First-principles data

crystal; system; theory; remark; result
reaction Ni(iPr-amd)2* → Ni(CH3CH(CH3)NC(CH2)NCH(CH3)CH3)(iPr-amd)* + H* on Ni/Si-terminated NiSi(111) precovered with 0.6 iPr-amd per nm²; 1.54 nm² cell, iPr-amd: N,N'-diisopropylacetamidinate; rev-vdW-DF2; this method missed its lab check on clean surfaces' barriers; transition-state energy referenced to the vapour-phase reactant -0.90 eV
amorphous In-Ga-Zn oxide (In:Ga:Zn = 1:2:1); "O atom (bonded to 2 In and 2 Zn; 2.82 Å from the defect) at an O vacancy (charge +2; the missing O was bonded to 1 In and 2 Ga; nearest metals In at 2.4 Å, Ga at 2.4 Å, Zn at 2.7 Å, Zn at 2.8 Å and Zn at 3.0 Å)"; r2SCAN; "not checked against measurements; a learned potential made the glass; without the cell's charged background, about 0.2 eV higher per unit of positive charge; with the core hole its sign may differ"; "initial-state chemical shift of the O 1s binding energy from its mean in the defect-free film 0.03 eV; initial-state O 1s core-level binding energy shift relative to the same atom in the defect-free structure 0.12 eV"